Simulation summary

Compound	Symmetry	System	Functional	Remark	Result
C6Cl2N2S4	P21/c	-	rVV10	doubtful	hole mass (harmonic mean over directions) 3.579 m_e
monoclinic Co5 Ti1	No. 8	-0.75% biaxial strain in the (010) plane	DFT (PBEsol)	-	longest distance from Ti to its first shell of neighbours 2.564 Å; strain normal to the (010) plane 0.925 %
rhombohedral Cu1 F6 Rb1	No. 166	-	PBEsol+DMFT	-	largest lasting moment of a d shell in the paramagnet 0.044 μB; largest instantaneous moment of a d shell 1.104 μB
monoclinic Cu4 Pt1 Rh3	No. 10	at 4 GPa	DFT (r2SCAN)	-	longest distance from Cu to its first shell of neighbours 2.683 Å; change in volume -1.783 %
trigonal Ba1 Cl1 O6 Rh1	No. 149	-	DFT (PBEsol)	doubtful: two programs disagree under PBEsol	calculated smallest direct gap 0.866 eV
Sb2SO6	Ccce	-	SCAN	-	electron effective mass 0.64 m_e
tetragonal Co1 Ti2	No. 139	-1.2% uniaxial strain along [110]	DFT (PBEsol)	-	mean transverse strain 0.405 %
monoclinic Ag2 In1 S2 Se1	No. 9	+2% biaxial strain in the (001) plane	DFT (PBEsol)	doubtful: the average over energy may be far from the value at the Fermi level itself, and can even change the other way	density of states within about 0.4 eV of the Fermi level 0.461 states/eV per atom
tetragonal ordered Cd0.5Zn0.5S	No. 115	-	HSE06@PBE	-	calculated band gap 2.49 eV
Na2UBr6	Fm-3m	-	TM	doubtful: it includes the strain energy of another functional's geometry	formation energy -1.45 eV/atom
tetragonal ordered Cd0.2Hg0.8Te	No. 82	-	DFT (LDA)	-	elastic constant C44 23.96 GPa; Poisson's ratio (Hill average) 0.367; longitudinal speed of sound in a polycrystal 3.142 km/s; transverse speed of sound in a polycrystal 1.441 km/s; elastic Debye temperature 151.3 K
tetragonal Mo1 Nb3 W4	No. 123	-1% uniaxial strain along [110]	DFT (r2SCAN)	-	mean transverse strain 0.351 %
S	P3221	+1.5% biaxial strain in the (11-20) plane	DFT (LDA)	doubtful: it relaxed to a cell whose proportions differ from the given one's by over 8%	hole mass (harmonic mean over directions) 1.181 m_e; energy relative to the unstrained cell 2.420 meV/atom; mean in-plane stress, positive in tension 1.283 GPa
monoclinic Br7 Ga1 Se1	No. 7	-	DFT (LDA)	-	calculated band gap 1.99 eV
hexagonal Li1 S1	No. 194	-	MN15	-	calculated smallest direct gap 4.452 eV
monoclinic Ba1 Cd1 Se4 Ti1	No. 11	-	DFT (PBEsol)	-	volume 27.5 Å³/atom
TiMoS2Te2	P3m1	-	RPA@r²SCAN	-	formation energy -0.80 eV/atom
orthorhombic Br1 O2 U1	No. 63	+0.8% uniaxial strain along [100]	HSE06+D3(BJ)	-	magnetic moment 0.25 μB/atom
monoclinic Mo1 S6 Se2 Sn3	No. 12	-	MACE-MPA-0 (machine-learned potential)	-	volume 24.3 Å³/atom
tetragonal Cu1 Pt5	No. 123	-	hybrid DFT (HSE06)	-	density of states within about 0.2 eV of the Fermi level 0.955 states/eV per atom; shear modulus (Hill average) 48.56 GPa; Young's modulus (Hill average) 136.7 GPa; elastic constant C11 329.1 GPa; elastic constant C12 193.8 GPa; elastic constant C13 221.0 GPa
tetragonal Mn1 Si1 Zn1	No. 129	-	rVV10	not the ground state	density of states within about 0.2 eV of the Fermi level 0.520 states/eV per atom; spin polarisation near the Fermi level -8.20 %; largest spin moment on one atom 1.737 μB
triclinic C26H12S8	No. 2	-	TASK	doubtful	hole mass (harmonic mean over directions) 1.236 m_e
C4H16Cl6N2Pt	Immm	-	WC	doubtful	hole mass (harmonic mean over directions) 4.686 m_e
monoclinic As1 Nb1 Sb1 Ta1	No. 8	-	PET-MAD-S 1.6 (machine-learned potential)	-	shear modulus (Hill average) 79.15 GPa; Young's modulus (Hill average) 200.9 GPa; Poisson's ratio (Hill average) 0.269; longitudinal speed of sound in a polycrystal 4.978 km/s; transverse speed of sound in a polycrystal 2.799 km/s; elastic Debye temperature 345.4 K